DFT results

compound & system & functional & remark & initial-state O 1s core-level binding-energy shift relative to the perfect crystal, averaged over 2 atoms 2.1 Å from the defect center [eV] & initial-state O 1s BE shift vs. pristine bulk (one atom at 2.7 Å from the defect center, lower-valued of 2 distinct environments there) [eV] & O 1s BE shift vs. defect-free bulk in the initial-state approximation (single atom 2.7 Å from the defect centre, higher-valued of 2 environments at this distance) [eV] & initial-state ΔBE(O 1s) vs. defect-free crystal (single atom at r = 2.8 Å from defect center) [eV] & initial-state ΔBE(O 1s) vs. defect-free crystal (single atom at r = 2.9 Å from defect center) [eV] & initial-state O 1s core-level binding-energy shift relative to the perfect crystal, averaged over 2 atoms 3.0 Å from the defect center [eV] \\
\hline
monoclinic hafnium oxide & complex of an interstitial Cu atom and N on the O site, +2 charge state, on the oxygen site with 3 hafnium neighbors between 2.04 and 2.14 Å & r²SCAN & such values missed their lab check & 1.60 & 0.37 & 0.46 & 1.34 & 0.44 & 0.36 \\